DFT results

HSE06 predicts that the Ag4TeSe5(110) surface (space group I4/m, tetragonal) (6.2 Å thin film) has an average DOS within approximately ±0.2 eV of the Fermi level of 0.485 states/eV per atom.
PBEsol gives Ba3Mg4La (space group P4/mmm) an average DOS within approximately ±0.2 eV of the Fermi level of 0.902 states/eV per atom, a polycrystalline shear modulus in the Voigt-Reuss-Hill approximation of 13.45 GPa, an E_Hill of 33.36 GPa, an elastic modulus C11 of 29.92 GPa, an elastic modulus C12 of 16.68 GPa and an elastic modulus C13 of 17.38 GPa.
r2SCAN+SOC predicts that the La2AuGe(110) surface (space group P4/mmm, tetragonal) (7.7 Å thin film) has an average DOS within approximately ±0.2 eV of the Fermi level of 0.656 states/eV per atom.
HSE06 predicts that the YHfNi2Al4(010) surface (space group Amm2, orthorhombic) (6.1 Å thin film) has an average DOS within approximately ±0.2 eV of the Fermi level of 0.549 states/eV per atom.
PBEsol predicts that a (100) thin film of YZrGe (about 8 Å thick, orientation given in the ordered crystal's axes, with terbium in place of the outermost yttrium) has an average DOS within approximately ±0.2 eV of the Fermi level of 2.093 states/eV per atom, a spin polarization ratio near the Fermi energy of -53.15 % and a maximum site-projected spin moment of 5.830 Bohr magnetons.
PBEsol gives the (10-11) surface of RhPt2Al4 (space group R-3m) (10.8 Å film) an average DOS within approximately ±0.2 eV of the Fermi level of 0.193 states/eV per atom.
HSE06 predicts that the (100) surface of Zr2Ni2Sn (space group P42/mnm) (7.0 Å film) has an average DOS within approximately ±0.2 eV of the Fermi level of 0.562 states/eV per atom.
HSE06 predicts that ScZrZn2 (space group P4/mmm, tetragonal) has an average DOS within approximately ±0.2 eV of the Fermi level of 0.560 states/eV per atom and a mean Fermi speed of 3.617 10⁵ m/s.